Task: estimate the HSE06 result for Ca2YO3 in P-3m1.
Answer: elastic constant C33 242.0 GPa, elastic constant C44 92.83 GPa, Poisson's ratio (Hill average) 0.224, longitudinal speed of sound in a polycrystal 7.502 km/s, transverse speed of sound in a polycrystal 4.477 km/s and elastic Debye temperature 616.6 K

Q: What does PBEsol give for InCaI3 in R3m, #160?
A: The elastic constant C33 is 19.41 GPa, the elastic constant C44 is 9.50 GPa, the Poisson's ratio (Hill average) is 0.308, the longitudinal speed of sound in a polycrystal is 2.383 km/s, the transverse speed of sound in a polycrystal is 1.255 km/s and the elastic Debye temperature is 117.0 K.

Q: What does r2SCAN give for RaP2O6 in P-31m, #162?
A: The elastic constant C33 is 246.0 GPa, the elastic constant C44 is 47.38 GPa, the Poisson's ratio (Hill average) is 0.271, the longitudinal speed of sound in a polycrystal is 6.596 km/s, the transverse speed of sound in a polycrystal is 3.695 km/s and the elastic Debye temperature is 532.2 K.

Q: What does PBEsol give for Al3Ga2InAs6 in R3, #146?
A: The elastic constant C33 is 141.1 GPa, the elastic constant C44 is 29.82 GPa, the Poisson's ratio (Hill average) is 0.271, the Vickers hardness (empirical estimate) is 5.559 GPa, the longitudinal speed of sound in a polycrystal is 5.050 km/s and the transverse speed of sound in a polycrystal is 2.830 km/s.

Task: estimate the HISS result for AgW4 in I4/m, #87.
Answer: elastic constant C33 440.0 GPa, elastic constant C44 115.8 GPa, Poisson's ratio (Hill average) 0.349, longitudinal speed of sound in a polycrystal 4.837 km/s, transverse speed of sound in a polycrystal 2.326 km/s and elastic Debye temperature 309.0 K

Task: estimate the HSE06 result for Pd4Mo in R-3m, #166.
Answer: elastic constant C33 340.4 GPa, elastic constant C44 56.42 GPa, Poisson's ratio (Hill average) 0.394, longitudinal speed of sound in a polycrystal 4.726 km/s, transverse speed of sound in a polycrystal 1.976 km/s and elastic Debye temperature 270.5 K

Task: estimate the r2SCAN result for Li2AgNaRb4Te4 in I-42m, #121.
Answer: elastic constant C33 29.96 GPa, elastic constant C44 8.19 GPa, Poisson's ratio (Hill average) 0.282, longitudinal speed of sound in a polycrystal 2.882 km/s, transverse speed of sound in a polycrystal 1.589 km/s and elastic Debye temperature 162.6 K

Task: estimate the SG4 result for CuPt5Si in P4/mmm, #123.
Answer: elastic constant C33 316.5 GPa, elastic constant C44 93.29 GPa, Poisson's ratio (Hill average) 0.347, longitudinal speed of sound in a polycrystal 4.556 km/s, transverse speed of sound in a polycrystal 2.204 km/s and elastic Debye temperature 301.1 K

Task: estimate the HSE06 result for V2CS in P6_3/mmc, #194.
Answer: elastic constant C33 379.5 GPa, elastic constant C44 134.2 GPa, Poisson's ratio (Hill average) 0.326, longitudinal speed of sound in a polycrystal 7.763 km/s, transverse speed of sound in a polycrystal 3.947 km/s and elastic Debye temperature 589.6 K

Q: What does PBEsol give for InRu4Nb3 in R-3m, #166?
A: The elastic constant C33 is 353.4 GPa, the elastic constant C44 is 25.74 GPa, the Poisson's ratio (Hill average) is 0.424, the longitudinal speed of sound in a polycrystal is 5.169 km/s, the transverse speed of sound in a polycrystal is 1.882 km/s and the elastic Debye temperature is 254.7 K.

Task: estimate the vdW-DF-cx result for Al3CuP2Se2 in P-4m2, #115.
Answer: elastic constant C33 103.1 GPa, elastic constant C44 41.70 GPa, Poisson's ratio (Hill average) 0.309, longitudinal speed of sound in a polycrystal 5.846 km/s, transverse speed of sound in a polycrystal 3.075 km/s and elastic Debye temperature 368.0 K

Q: What does r2SCAN give for HgAuSc in P4/mmm, #123 (on the lattice of ScAuAg)?
A: The elastic constant C33 is 213.3 GPa, the elastic constant C44 is 55.55 GPa and the Poisson's ratio (Hill average) is 0.375.